[revTPSS] orthorhombic SrCu2As2 [#69]: density of states within about 0.4 eV of the Fermi level = 0.373 states/eV per atom
[r²SCAN] orthorhombic NbVN2 [#25] (remark: doubtful: the average over energy may be far from the value at the Fermi level itself, and can even change the other way): density of states within about 0.4 eV of the Fermi level = 0.156 states/eV per atom
[rSCAN] tetragonal TaWMo [#107], neutral molybdenum-on-tungsten antisite, 27-atom cell: density of states within about 0.4 eV of the Fermi level = 0.419 states/eV per atom
[DFT-LDA] NiAs-type chromium monotelluride [#194]: density of states within about 0.4 eV of the Fermi level = 0.816 states/eV per atom, spin polarisation near the Fermi level = 16.94 %, largest spin moment on one atom = 3.058 μB; vs observed: ordered moment = 2.45 μB (NiAs type, for Cr)